First-principles data

Formula & Symmetry & System & Functional & Nitrogen-14 hyperfine interaction tensor eigenvalue closest to zero [MHz] & Intermediate-magnitude principal value of the ¹⁴N hyperfine tensor [MHz] & Principal ¹⁴N hyperfine coupling constant of largest magnitude [MHz] & Core spin-polarisation contribution to the ¹⁴N Fermi contact term [MHz] \\
\hline
wurtzite aluminum nitride & P63mc & magnesium–titanium complex (Mg_{Al}–Ti_{Al}), charge -1, spin 1/2, about Cs symmetry, nucleus: N with 3 Al at 1.87 Å and 1 Ti at 2.09 Å, 2.09 Å from the atom with the most spin & hybrid DFT (HSE06) & -0.66 & -4.14 & -4.36 & -0.32 \\